DFT results

With HSE, we obtain for a neutral Cd vacancy (site 3 of 3) in Cd3Zn2S4Te (Imm2) (30-atom cell) (remark: doubtful: the run may have ended in a false, metastable or unconverged electronic or spin state) a calculated largest gap near EF of 2.000 eV and a calculated E_gap (HOMO-LUMO) of 0.000 eV.
Calculations on a substitutional S impurity at the P site in Co₂YSiP (I4mm, No. 107) (site fraction 1/5) with MS-B86bl yield a density of states N(E) averaged over approximately EF ± 0.4 eV of 0.504 states/eV per atom, a degree of spin polarisation around EF of 28.47 %, a cell spin magnetic moment of 5.351 μB and a largest local spin magnetic moment μ_spin of 0.615 μB.
With r²SCAN, we obtain for a substitutional Si impurity at the Sb site (8-fold site) in Nb₂AlSb₃ (niobium aluminum antimonide) (P4̄m2, No. 115) (site fraction 1/24) a density of states N(E) averaged over approximately EF ± 0.4 eV of 0.269 states/eV per atom.
Calculations on the (110) face of Ti-Nb-Mo-Zn compound TiNbMoZn (P4mm, No. 99) (t_film = 6.9 Å) with GGA-PBEsol yield an electron work function of 4.61 eV.